crystal & symmetry & system & functional & remark & result \\
\hline
monoclinic HfO2 & P21/c & N on O's site next to interstitial Li, charge -1, spin 1/2, on the O site with 4 Hf at a mean 2.20 Å, about C1 symmetry, nucleus: Hf with 6 O at 2.07 to 2.30 Å, 1 N at 2.16 Å and 1 Li at 2.68 Å, 3.34 Å from the atom with the most spin & HSE & this charge is never the stable one & net spin on the atom (in its Voronoi cell) 0.116 electrons; net s spin on the atom (in its PAW sphere) 0.001 electrons; net p spin on the atom (in its PAW sphere) 0.002 electrons; net d spin on the atom (in its PAW sphere) 0.103 electrons \\
4H-SiC & - & native Si interstitial (Si$_\text{i}$), 4H polytype, charge +1, spin 1/2, about C1 symmetry, nucleus: Si with 4 C at 1.82 to 2.02 Å and 1 Si at 2.36 Å, with the most spin & PBEsol on HSE06 geometries & this charge is never the stable one; probably depends on the cell's size; sensitive to the k-mesh & net spin on the atom (in its Voronoi cell) 0.060 electrons \\